Calculated properties

We ran a collision-limit estimate on PBE0-D3(BJ) on the gas-phase reaction BMe3(NH3) → BMe3 + NH3 (remark: not checked against measurements) and found that its log10 of the upper limit to the high-pressure-limit rate constant (s⁻¹) at 200 °C is 12.1.
When a complex of Sn substituting for Ge and interstitial H in zinc-blende Si$_{0.5}$Ge$_{0.5}$ (F$\bar{4}$3m) (an ordered alloy, charge -1, C3v symmetry, local vibrational mode: the highest of 4, mainly a stretch of Si-H) is calculated with RPBE at r²SCAN's lattice (remark: the cell may be too small; rough, as the stretch pulls hard on its neighbours), the harmonic vibrational frequency (64-site supercell, single k-point) is 1452 1/cm.
We ran PBEsol on r²SCAN geometries on hafnium on an iridium site at an antiphase domain boundary lying on (110) in IrAl (Pm$\bar{3}$m) (displacement vector 1/2[1$\bar{1}$1], after lateral displacement from the ideal structure) (remark: not checked against measurements) and found that its segregation energy at the site closest to the fault plane (negative = bound) is -1.665 eV.
We ran LDA on rescaled PBEsol geometries on the {100}-microfaceted close-packed step (A step) on the (111) surface of Pb (Fm$\bar{3}$m) (no reconstruction, monolayer-high, from the (223) vicinal surface with 14.1 Å wide terraces) (remark: the same calculation in r2SCAN+rVV10 missed its lab check; not converged with the slab's thickness or the k-mesh) and found that its E$_{step}$ per period along the step is 145 meV and its step energy per unit length is 41.9 meV/Å.
We ran PBEsol ΔSCF on r²SCAN+rVV10 geometries on a C atom (bonded to 3 H and Ga; one of 3 alike) of intact adsorbed GaMe3 on O-terminated TiN(111) (1 ML of O on the sites of the next N layer, with H on one third of the O atoms) (θ = 1.08 nm⁻²) (remark: its lab check passed, but had no case like this; an idealized termination; the hole is probably overscreened in this small cell) and found that its C 1s BE (vs. E$_F$, one-point calibration to experiment) is 284.09 eV.
When Ba$_2$Bi$_3$ (Immm) (r2SCAN-optimized geometry with lattice parameters a < b < c) is calculated with LAK (remark: without dispersion, so weakly bound layers or chains may lie too far apart), the ⟨v$_F$⟩ is 7.60 ×10⁵ m/s.
We ran binary-encounter-Bethe (BEB) theory on Hartree-Fock orbitals with an ωB97M-V threshold on gaseous ZnBr2 (name: zinc dibromide) (remark: not checked against measurements) and found that its total ionization cross section at an incident electron energy of 100 eV is 9.95 Å², its total ionization cross section at an incident electron energy of 200 eV is 7.77 Å², its total ionization cross section at an incident electron energy of 500 eV is 4.66 Å² and its total ionization cross section at an incident electron energy of 1000 eV is 2.89 Å².
When ScNiB$_4$ (Pbam) (r2SCAN-relaxed structure, c < a < b) is calculated with DFT-PBEsol, the ⟨v$_F$⟩ is 3.66 ×10⁵ m/s.
When the reaction CHCC* → CCC* + H* on Ru(10-15) is calculated with rev-vdW-DF2 (remark: not checked against measurements), the reaction energy at infinite separation of the adsorbed species is 0.32 eV.
We ran PBEsol on r²SCAN geometries on slip by 1/2[1$\bar{1}$0] on the (111) plane in GaP (F$\bar{4}$3m) (shuffle-set slip, in-plane biaxial strain of −2% (negative = compressive)) (remark: not checked against measurements) and found that its γ$_{us}$ (normal relaxation only) is 1328 mJ/m².
We ran PBE0-D3(BJ) on the gas-phase reaction GaMe2(OSiMe3) → GaMe2 + OSiMe3 and found that its Ga-O bond distance to the departing ligand in the reactant complex is 1.789 Å, its total bond order to the leaving ligand (Wiberg-Mayer analysis) is 0.83, its relaxed force constant (1/compliance constant) of the scissile bond is 341 N/m, its Σq_Bader over the atoms of the leaving ligand, reactant state is -0.69 e and its D$_e$ (frozen fragment geometries) is 476 kJ mol⁻¹.
We ran PBEsol + transition-state theory with r²SCAN vibrations on TaSi$_2$ (P6$_2$22) (0.2 atomic percent excess silicon) (remark: the same calculation in r2SCAN missed its lab check on diffusion in compounds; a lower path may exist) and found that its diffusion activation energy Q of Ta in the c direction at 300 °C (net atomic transport, not tracer) is 4.51 eV, its base-10 logarithm of the net-transport diffusion coefficient of tantalum along [001], as distinct from its tracer value, in cm²/s at 100 °C is -64.9, its base-10 logarithm of the net-transport diffusion coefficient of tantalum along [001], as distinct from its tracer value, in cm²/s at 300 °C is -43.5 and its base-10 logarithm of the net-transport diffusion coefficient of tantalum along [001], as distinct from its tracer value, in cm²/s at 400 °C is -37.6.